| Crystal | Symmetry | Case | Method | Remark | Surface energy σ [J/m2] |
|---|---|---|---|---|---|
| SrYMgTaO6 | P21 | (110) surface | r2SCAN | may be polar | 1.45 |
| CuN2O6 (210) | P41212 | - | r2SCAN+U+rVV10 | perhaps lowered by a distortion | 0.04 |
| Ti3Ca4O10 (110) | Pmc21 | - | r2SCAN | - | 1.10 |
| CuGd2O4 (101) | I4/mmm | - | r2SCAN+U+rVV10 | - | 1.43 |
| Ge29Se27 (401) | Cm | - | r2SCAN+D4 | perhaps lowered by a distortion | 0.22 |
| V4Mg2KSi8O24 (001) | P2/m | - | r2SCAN | - | 0.10 |
| CsSc2OTe2 | P4/mmm | (001) surface | PBEsol | - | 0.24 |
| AlMn4B4 (101) | Immm | - | r2SCAN | - | 2.22 |
| Gd2Ge2O7 (211) | Fd-3m | - | r2SCAN | - | 1.74 |
| SrO2 (10-12) | P3121 | - | r2SCAN | - | 0.42 |
| ZnY2 (111) | Pnma | - | r2SCAN | - | 1.28 |
| In2SbTe | P4/mmm | (110) surface | r2SCAN+rVV10 | - | 0.42 |
| Al3Co (11-20) | P63/mmc | without spin polarization | r2SCAN | - | 1.50 |
| Re4WNbTa4 (114) | I4/mmm | - | r2SCAN | - | 3.76 |
| KBa12Ir4 | Im-3 | (211) surface | r2SCAN+rVV10 | perhaps lowered by a distortion | 0.43 |
| MoScBaKO6 (001) | P4/nmm | - | r2SCAN | - | 0.82 |
| GaPtCu2 (110) | P4/mmm | - | r2SCAN+rVV10 | - | 1.81 |
| Zn4CuBa4Cs2Ge4Si25 (100) | P1 | - | r2SCAN | - | 0.86 |
| NiMgEr (11-21) | P-62m | without spin polarization | r2SCAN | - | 1.17 |
| Sr4As2Te (112) | I-42d | - | r2SCAN+rVV10 | may be polar | 0.77 |
| GaNi3Mg2 (11-23) | R-3m | without spin polarization | r2SCAN | - | 1.69 |
| Th2Sc3CsS6 (0001) | P-3m1 | - | r2SCAN | - | 0.36 |
| orthorhombic Ta2Bi2CaO9 (100) | - | - | r2SCAN | - | 0.78 |
| Zr3O3N2 (010) | P-1 | - | PBEsol | - | 1.22 |
| cubic ZrBaO3 (210) | Pm-3m | - | r2SCAN | - | 1.44 |
| Ga2ZnCu4GeS8 (101) | P-42m | - | r2SCAN+rVV10 | - | 0.93 |
| Pt3Ir5Mo (130) | Imm2 | - | r2SCAN | - | 2.35 |
| Al10GaZn8KS24 (10-1) | P1 | - | r2SCAN | - | 0.59 |
| Ni3SmGe3 (100) | I4/mmm | without spin polarization | r2SCAN | - | 1.21 |
| MgCdIn2I6 | P21/m | (001) surface | r2SCAN+rVV10 | - | 0.17 |
| SnPbK2Br2Cl4 (011) | P1 | - | r2SCAN+rVV10 | perhaps lowered by a distortion | 0.27 |
| Mo7TaGe4Si12 (001) | P4/mmm | - | r2SCAN | - | 1.44 |